In$_{2}$S$_{5}$Zn$_{2}$ (R3m), based on the r²SCAN-rVV10 crystal structure | an optimally tuned hybrid with spin-orbit coupling | theoretical min. direct gap: 1.19 eV [experimental value: band gap 2.5 eV (IIIa, 300 K, direct, E perpendicular to c, reflection)]
NaCl-type barium telluride, based on the r²SCAN-rVV10 crystal structure | G0W0 from r2SCAN, plus r2SCAN's shift by spin-orbit coupling | theoretical E$_{g}$: 2.76 eV